DFT results

| Compound | Method | Remark | Thermochemical threshold energy at 0 K [eV] |
|---|---|---|---|
| gas-phase electron-impact dissociative ionization SBr + e⁻ → S⁺ + Br + 2e⁻ | r2SCAN-D4//ωB97X-D3(BJ) | not checked against measurements | 13.06 |